With r²SCAN, we obtain for the (11-20) surface of wurtzite GaN [P63mc] a specific surface energy of 1.96 J/m². With GGA-PBEsol, we obtain for the (10-13) surface of WCo [P63/mmc] (no spin) a specific surface energy of 3.53 J/m². Calculations on the triclinic RbAg15Ga16Se24S8(010) surface [P1, triclinic] with r²SCAN yield a specific surface energy of 0.46 J/m². With r²SCAN+rVV10, we obtain for the (210) surface of ScSb [Pm-3m] a specific surface energy of 0.44 J/m². With r²SCAN, we obtain for the L21 Au2ZrIn(111) surface a specific surface energy of 0.99 J/m². With r²SCAN, we obtain for the monoclinic Cu2ZnSiTe2Se2(100) surface [C2, monoclinic] a specific surface energy of 0.36 J/m². Calculations on the tetragonal AgAu5Ge(112) surface [P4/mmm, tetragonal] with r²SCAN yield a specific surface energy of 0.75 J/m². With r²SCAN, we obtain for the tetragonal BaSm2FeS5(112) surface [I4/mcm, tetragonal] a specific surface energy of 0.60 J/m². With r²SCAN, we obtain for the orthorhombic Ti12SnSb3(110) surface [Pmmm, orthorhombic] a specific surface energy of 1.68 J/m². Calculations on the (11-21) surface of Li2CaAu3 [P63/mmc] with r²SCAN yield a specific surface energy of 0.80 J/m². Calculations on the hexagonal V3GaC2(0001) surface [P63/mmc, hexagonal] with r²SCAN yield a specific surface energy of 2.40 J/m². Calculations on the triclinic Ca4MgFe8O17(10-1) surface [P1, triclinic] with r²SCAN+U+rVV10 (remark: may be polar) yield a specific surface energy of 1.30 J/m².